When cubic RuRh3Al4 (Im-3m, cubic) is calculated with r²SCAN, the transverse wave speed cT in a polycrystalline solid is 3.951 km s⁻¹ and the Debye temperature from elastic constants is 553.4 K.
When cubic Nb6PtAu (Pm-3, cubic) is calculated with r2SCAN+rVV10, the transverse wave speed cT in a polycrystalline solid is 2.759 km s⁻¹ and the Debye temperature from elastic constants is 353.5 K.
When cubic Cu3PtAl12 (Im-3m, cubic) is calculated with PET-OMat-S (machine-learned potential), the transverse wave speed cT in a polycrystalline solid is 2.040 km s⁻¹ and the Debye temperature from elastic constants is 279.0 K.
When monoclinic Ba2SnPbS4 (P2_1, monoclinic) is calculated with PET-OMat-S (machine-learned potential), the transverse wave speed cT in a polycrystalline solid is 1.681 km s⁻¹ and the Debye temperature from elastic constants is 176.2 K.
We ran PBEsol on orthorhombic RbAg2I3 (Cmcm, orthorhombic) and found that its transverse wave speed cT in a polycrystalline solid is 1.082 km s⁻¹ and its Debye temperature from elastic constants is 107.8 K.
When Al6Co2Ni (P-31m) is calculated with PET-OMat-S (machine-learned potential), the transverse wave speed cT in a polycrystalline solid is 3.235 km s⁻¹ and the Debye temperature from elastic constants is 450.7 K.
We ran MACE-MPA-0 (machine-learned potential) on orthorhombic BaSrHgBi2 (Ima2, orthorhombic) and found that its transverse wave speed cT in a polycrystalline solid is 1.152 km s⁻¹ and its Debye temperature from elastic constants is 113.3 K.
When SnSiGe2 (P-4m2) is calculated with PBEsol, the transverse wave speed cT in a polycrystalline solid is 2.883 km s⁻¹ and the Debye temperature from elastic constants is 326.8 K.
When tetragonal ordered InAs0.5P0.25Sb0.25 (P-42m, tetragonal) is calculated with r²SCAN, the transverse wave speed cT in a polycrystalline solid is 2.238 km s⁻¹ and the Debye temperature from elastic constants is 240.8 K.
We ran PBEsol on K2MgZnF6 (Fm-3m) and found that its transverse wave speed cT in a polycrystalline solid is 3.355 km s⁻¹ and its Debye temperature from elastic constants is 472.7 K.
We ran rigid-ion Morse (force field) on triclinic SnSiGeO6 (P1, triclinic) and found that its transverse wave speed cT in a polycrystalline solid is 1.907 km s⁻¹ and its Debye temperature from elastic constants is 245.9 K.
We ran PET-MAD-S 1.6 (machine-learned potential) on Mg2Cd4Te5S (Cm) and found that its transverse wave speed cT in a polycrystalline solid is 1.718 km s⁻¹ and its Debye temperature from elastic constants is 179.6 K.
We ran MACE-MPA-0 (machine-learned potential) on tetragonal ordered Sr0.5Ca0.5Au2O4 (I-4, tetragonal) and found that its transverse wave speed cT in a polycrystalline solid is 2.121 km s⁻¹ and its Debye temperature from elastic constants is 292.1 K.
We ran rigid-ion Morse (force field) on monoclinic SnGeSi4O12 (C2, monoclinic) and found that its transverse wave speed cT in a polycrystalline solid is 4.503 km s⁻¹ and its Debye temperature from elastic constants is 657.9 K.
We ran SevenNet-l3i5 (machine-learned potential) on AlIn3O6 (Cm) and found that its transverse wave speed cT in a polycrystalline solid is 2.200 km s⁻¹ and its Debye temperature from elastic constants is 316.4 K.
When Zn2CdHgSe4 (P-42m) is calculated with Stillinger-Weber (force field), the transverse wave speed cT in a polycrystalline solid is 2.026 km s⁻¹ and the Debye temperature from elastic constants is 230.1 K.